Compound  Symmetry  Theory  Remark  Result
tetragonal HfNb2Cu  P4/mmm  DFT-r2SCAN  without LO-TO splitting  highest optical phonon frequency at Γ 202 cm⁻¹
rhombohedral InBN2  R3m  SCAN  -  electron effective mass 0.19 m0
rhombohedral Au3Cu2  R-3m  SevenNet-l3i5 (machine-learned potential)  -  Voigt–Reuss–Hill shear modulus 18.76 GPa; Young's modulus (Voigt–Reuss–Hill average) 53.75 GPa; elastic stiffness coefficient c11 163.1 GPa; elastic stiffness coefficient c12 131.5 GPa; elastic stiffness coefficient c13 106.4 GPa; elastic stiffness coefficient c33 183.6 GPa
monoclinic ScPb2TaO6  P21/c  DFT-r2SCAN  -  formation energy from the elements -2.60 eV per atom